Calculated properties

Q: What does r2SCAN give for anatase TiO2 [I41/amd]?
A: The theoretical min. direct gap is 2.832 eV.
Experiment gives it a smallest direct gap of 3.5 eV (anatase).

Task: estimate the PBE result for cooperite (PtS) ((001) biaxial strain, ε = +0.75%).
Answer: theoretical min. direct gap 0.367 eV
Experimentally, unstrained PtS (P42/mmc) has an optical gap of 0.8 eV (300 K, direct).

Q: What does PBEsol give for CuInW2O8 [P2, No. 3]?
A: The theoretical min. direct gap is 0.681 eV.

Q: What does HSE06@PBE give for SrHfCO [P3m1, No. 156]?
A: The theoretical min. direct gap is 2.537 eV.

Q: What does PBEsol+D3(BJ) give for Cs6OBr4 [R-3c, No. 167] ((10-10) biaxial strain, ε = -2.25%)?
A: The theoretical min. direct gap is 2.023 eV.

Task: estimate the optB88-vdW result for ordered SbTe0.5Se0.5 [P3m1, No. 156] (remark: doubtful: the gap is so narrow that the bands may be crossed or inverted).
Answer: theoretical min. direct gap 0.112 eV

Q: What does MS2 give for Ag3Cl2Br [P-6m2, No. 187]?
A: The theoretical min. direct gap is 0.995 eV.

Q: What does PBEsol give for K4CdAs2 [R-3m, No. 166] (at the lattice parameters of K4ZnAs2)?
A: The theoretical min. direct gap is 0.883 eV.